First-principles data

ordered PtGe0.5Si0.5 (space group Pmma, orthorhombic) by GGA-PBEsol (remark: doubtful) => DOS near E_F (about ±0.2 eV) 0.168 states/eV per atom
Mg-Li-Pd-In compound Mg2LiPd3In2 (space group P-4m2, tetragonal) by MACE-MPA-0 (machine-learned potential) => Voigt–Reuss–Hill shear modulus 31.39 GPa, Hill Young's modulus E_H 83.33 GPa, C11 143.5 GPa, C12 29.88 GPa, C13 69.86 GPa, C33 98.66 GPa
ordered SnS0.75Se0.25 (space group Cmmm, orthorhombic), (001) in-plane biaxial strain of +1.5% by GGA-PBEsol => energy difference ΔE with respect to the unstrained lattice 3.549 meV atom⁻¹, mean in-plane stress σ_∥ (positive = tensile) 1.567 GPa
Ag-Cu-Sn compound Ag2CuSn (space group Pmm2, orthorhombic) by MACE-MPA-0 (machine-learned potential) => volume 17.9 Å3/atom